Simulation summary

At the r2SCAN meta-GGA level, a Be-for-Nb substitution (Be_Nb) in hexagonal B2Nb [#191] (remark: not checked against measurements; the ideal crystal is unstable in this method) shows a solution energy of Be relative to bulk Be and bulk Nb of 2.43 eV. At the PBE0-D3(BJ) on r2SCAN+rVV10 geometries level, one CO molecule in TiSi2O6 in the amorphous state (at one cell's lowest site, centred 3.06 Å from the nearest atom of the undisturbed glass, closest contact C to O 2.88 Å) (remark: not checked against measurements; a learned potential made the glass) shows an incorporation energy relative to the isolated gas species (negative if bound) of -0.34 eV. According to r2SCAN meta-GGA, O bound to the N vacancy in hexagonal NNb [#187] (O next to 6 Nb and 2 N, including the vacancy's formation, O taken from O2 gas, removed N referred to the pure element) (remark: not checked against measurements) has a solution energy E_sol excluding zero-point energy of -1.38 eV and a solution energy E_sol including zero-point energy of -1.35 eV. At the RPBE on rescaled r2SCAN geometries level, F bound to the Si vacancy in orthorhombic IrSi [#62] (F next to 4 Ir, including the vacancy's formation, F taken from HF with release of H2, removed Si referred to the pure element) (remark: not checked against measurements) shows a solution energy E_sol excluding zero-point energy of 4.75 eV and a dissolution energy with r2SCAN zero-point correction of 4.68 eV. At the PBEsol on r2SCAN geometries level, an excess Co atom in non-crystalline SnO2 (charge +3, Fermi level at mid-gap, mean over cells' lowest sites) (remark: not checked against measurements; a learned potential made the glass) shows a heat of solution relative to bulk Co of -2.24 eV and a formation energy with μ_Co set to the energy of an isolated Co atom of -8.06 eV. According to optB86b-vdW on r2SCAN geometries, a Zn-for-Si substitution (Zn_Si) in cubic NiSi2 [#225] (rich limits set by the pure elements or spontaneous vacancies, ignoring other compounds) (remark: not checked against measurements) has a defect formation energy of dissolved Zn, Ni-rich chemical potentials, bulk Zn reference of -0.86 eV and a defect formation energy of dissolved Zn, Si-rich chemical potentials, bulk Zn reference of -0.37 eV. At the r2SCAN+rVV10 on rescaled r2SCAN geometries level, S at an interstitial site (S_i) in cubic Ni3Si [#221] (most stable site, S next to 6 Ni and 2 Si, S taken from S2 gas) (remark: not checked against measurements; the small cell strains the interstitial, raising its energy) shows a solution energy E_sol excluding zero-point energy of 3.53 eV and a dissolution energy with r2SCAN zero-point correction of 3.57 eV. At the RPBE on r2SCAN geometries level, a Fe-for-Si substitution (Fe_Si) in hexagonal Pd2Si [#189] (the lowest of the inequivalent sites, rich limits set by the pure elements or spontaneous vacancies, ignoring other compounds) (remark: not checked against measurements) shows a defect formation energy of dissolved Fe, Pd-rich chemical potentials, bulk Fe reference of -0.05 eV and a defect formation energy of dissolved Fe, Si-rich chemical potentials, bulk Fe reference of 1.93 eV. According to PBEsol on r2SCAN geometries, a Be-for-W substitution (Be_W) in cubic NW [#221] (remark: not checked against measurements) has a solution energy of Be relative to bulk Be and bulk W of 2.11 eV. According to RPBE on rescaled r2SCAN geometries, Br at an interstitial site (Br_i) in cubic W [#223] (most stable site, Br next to 5 W, Br taken from HBr with release of H2) (remark: not checked against measurements) has a solution energy E_sol excluding zero-point energy of 9.55 eV and a dissolution energy with r2SCAN zero-point correction of 9.58 eV. At the r2SCAN+rVV10 on r2SCAN geometries level, an excess Sc atom in non-crystalline Si2N2O (charge +3, Fermi level at mid-gap, mean over cells' lowest sites) (remark: not checked against measurements; a learned potential made the glass; the guest binds to a flaw of the glass in some cells) shows a heat of solution relative to bulk Sc of 0.40 eV and a formation energy with μ_Sc set to the energy of an isolated Sc atom of -3.80 eV. At the r2SCAN+rVV10 level, one He atom in amorphous Hf2Si2O5N2 (at one cell's lowest site, centred 2.75 Å from the nearest atom of the undisturbed glass, closest contact He to O 2.76 Å) (remark: not checked against measurements; a learned potential made the glass) shows an incorporation energy relative to the isolated gas species (negative if bound) of -0.03 eV and a ZPE correction to the solution energy of 0.03 eV. At the rev-vdW-DF2 on r2SCAN+rVV10 geometries level, one He atom in La2Si2O7 in the amorphous state (at one cell's lowest site, centred 2.62 Å from the nearest atom of the undisturbed glass, closest contact He to O 2.63 Å) (remark: not checked against measurements; a learned potential made the glass) shows an incorporation energy relative to the isolated gas species (negative if bound) of 0.05 eV. At the RPBE on r2SCAN geometries level, a Pd-for-Zr substitution (Pd_Zr) in hexagonal B2Zr [#191] (rich limits set by the pure elements or spontaneous vacancies, ignoring other compounds) (remark: not checked against measurements; may not be converged with the cell's size) shows a defect formation energy of dissolved Pd, Zr-rich chemical potentials, bulk Pd reference of 4.80 eV and a defect formation energy of dissolved Pd, B-rich chemical potentials, bulk Pd reference of 1.81 eV. At the r2SCAN meta-GGA level, an excess Au atom in non-crystalline Si3N4 (charge -1, Fermi level at mid-gap, mean over cells' lowest sites) (remark: not checked against measurements; a learned potential made the glass; the guest binds to a flaw of the glass in some cells) shows a heat of solution relative to bulk Au of 1.97 eV and a formation energy with μ_Au set to the energy of an isolated Au atom of -1.46 eV. At the r2SCAN+rVV10 on r2SCAN geometries level, an excess Ge atom in non-crystalline La2O3 (charge +4, Fermi level at mid-gap, mean over cells' lowest sites) (remark: not checked against measurements; a learned potential made the glass; the glass settled further in some cells) shows a heat of solution relative to bulk Ge of -0.40 eV and a formation energy with μ_Ge set to the energy of an isolated Ge atom of -4.46 eV. According to RPBE on r2SCAN geometries, Co on Au's site in Au [Fm-3m] (remark: not checked against measurements) has a heat of solution of Co from bulk cobalt of 0.74 eV. According to DD-PBE0 on r2SCAN geometries, a single Rh impurity in phosphosilicate glass at 1 P : 8 Si (charge -1, Fermi level at mid-gap, mean over cells' lowest sites) (remark: not checked against measurements; the glass is a bond-switching model) has a formation energy with μ_Rh set to the energy of an isolated Rh atom of 0.71 eV. At the optB86b-vdW on r2SCAN geometries level, Y on Ni's site in NiAl [Pm-3m] (rich limits set by the pure elements or spontaneous vacancies, ignoring other compounds) (remark: not checked against measurements; may not be converged with the cell's size) shows a defect formation energy of dissolved Y, Ni-rich chemical potentials, bulk Y reference of 3.62 eV and a defect formation energy of dissolved Y, Al-rich chemical potentials, bulk Y reference of 2.55 eV. According to PBEsol on rescaled r2SCAN geometries, S at an interstitial site (S_i) in hexagonal Ti [#194] (most stable site, S next to 6 Ti, S taken from H2S with release of H2) (remark: not checked against measurements) has a solution energy E_sol excluding zero-point energy of -1.78 eV and a dissolution energy with r2SCAN zero-point correction of -1.84 eV. According to PBEsol on r2SCAN geometries, a Mn-for-Sc substitution (Mn_Sc) in cubic AlSc [#221] (rich limits set by the pure elements or spontaneous vacancies, ignoring other compounds) (remark: not checked against measurements) has a defect formation energy of dissolved Mn, Sc-rich chemical potentials, bulk Mn reference of 1.24 eV and a defect formation energy of dissolved Mn, Al-rich chemical potentials, bulk Mn reference of 0.31 eV. At the RPBE on r2SCAN geometries level, a Cd-for-P substitution (Cd_P) in hexagonal MoP [#187] (rich limits set by the pure elements or spontaneous vacancies, ignoring other compounds) (remark: not checked against measurements) shows a defect formation energy of dissolved Cd, Mo-rich chemical potentials, bulk Cd reference of 2.62 eV and a defect formation energy of dissolved Cd, P-rich chemical potentials, bulk Cd reference of 3.87 eV. According to PBEsol on rescaled r2SCAN geometries, I bound to the Al vacancy in cubic Al2Pt [#225] (I next to 4 Pt and 6 Al, including the vacancy's formation, I taken from HI with release of H2, removed Al referred to the pure element) (remark: not checked against measurements) has a solution energy E_sol excluding zero-point energy of 2.62 eV and a dissolution energy with r2SCAN zero-point correction of 2.63 eV. At the PBEsol on rescaled r2SCAN geometries level, one phosphorus atom captured by a single vacancy in cubic Pt [#225] (P next to 8 Pt, including the vacancy's formation, P taken from PH3 with release of H2) (remark: not checked against measurements; run without spin, though r2SCAN would give the crystal moments) shows a solution energy E_sol excluding zero-point energy of -0.11 eV and a dissolution energy with r2SCAN zero-point correction of -0.31 eV. At the PBEsol on r2SCAN geometries level, an In-for-Si substitution (In_Si) in cubic CoSi2 [#225] (remark: not checked against measurements; may not be converged with the cell's size) shows a solution energy of In relative to bulk In and bulk Si of 2.21 eV. At the r2SCAN meta-GGA level, a Rh-for-Ta substitution (Rh_Ta) in hexagonal AlCTa2 [#194] (remark: not checked against measurements) shows a solution energy of Rh relative to bulk Rh and bulk Ta of 1.60 eV. According to PBEsol on r2SCAN geometries, an extra Fe atom in amorphous HfO2 (charge +2, Fermi level at mid-gap, mean over cells' lowest sites) (remark: not checked against measurements; a learned potential made the glass; the glass settled further in some cells; this method may prefer other sites) has a heat of solution relative to bulk Fe of 1.11 eV and a formation energy with μ_Fe set to the energy of an isolated Fe atom of -4.54 eV. At the PBEsol on r2SCAN geometries level, Cd at an interstitial site (Cd_i) in cubic CNb [#225] (remark: not checked against measurements; the ideal crystal is unstable in this method; it pushes an atom of C off its site) shows a heat of solution of Cd from bulk cadmium of 9.80 eV. At the r2SCAN meta-GGA level, a Si-for-Al substitution (Si_Al) in tetragonal Al3Nb [#139] (the lowest of the inequivalent sites, rich limits set by the pure elements or spontaneous vacancies, ignoring other compounds) (remark: not checked against measurements) shows a defect formation energy of dissolved Si, Nb-rich chemical potentials, bulk Si reference of -0.38 eV and a defect formation energy of dissolved Si, Al-rich chemical potentials, bulk Si reference of 0.26 eV. At the PBEsol on rescaled r2SCAN geometries level, He bound to the Si vacancy in hexagonal Si2V [#180] (He next to 7 Si and 5 V, including the vacancy's formation, He taken from He gas, removed Si referred to the pure element) (remark: not checked against measurements) shows a solution energy E_sol excluding zero-point energy of 4.40 eV and a dissolution energy with r2SCAN zero-point correction of 4.49 eV. At the DD-PBE0 on r2SCAN geometries level, an extra Ag atom in amorphous SiOCN with 11% H (charge 0, mean over cells' lowest sites) (remark: not checked against measurements; the glass is a bond-switching model) shows a formation energy with μ_Ag set to the energy of an isolated Ag atom of -0.19 eV. At the r2SCAN+rVV10 level, one triplet O2 molecule in amorphous Sc2O3 (at one cell's lowest site, centred 1.09 Å from the nearest atom of the undisturbed glass, closest contact O to Sc 2.15 Å) (remark: not checked against measurements; a learned potential made the glass; bonds of the glass change; the search can miss sites where the gas takes an electron or reacts; the gas is partly an ion, which semilocal DFT favours; some of the gas's spin passes to the glass) shows an incorporation energy relative to the isolated gas species (negative if bound) of 1.73 eV and a ZPE correction to the solution energy of 0.05 eV.